Computed values

We ran r2SCAN with HSE06's shift on amorphous B<sub>0.05</sub>C<sub>0.9</sub>N<sub>0.05</sub> (ρ = 3.338 g/cm³) (remark: a learned potential made the glass; this method failed a lab check: refractive index) and found that its index of refraction at 633 nm is 2.616.
When amorphous Zn<sub>0.65</sub>Ge<sub>0.25</sub>Ga<sub>0.1</sub>O<sub>1.3</sub> is calculated with r2SCAN with HSE06's shift (remark: a learned potential made the glass), the index of refraction at 633 nm is 1.922.
When amorphous Sn<sub>0.65</sub>Ga<sub>0.35</sub>O<sub>1.825</sub> is calculated with r2SCAN with HSE06's shift (remark: a learned potential made the glass), the index of refraction at 633 nm is 2.051.
When amorphous Si<sub>0.65</sub>La<sub>0.35</sub>O<sub>1.825</sub> is calculated with r2SCAN with HSE06's shift (remark: a learned potential made the glass), the index of refraction at 633 nm is 1.712.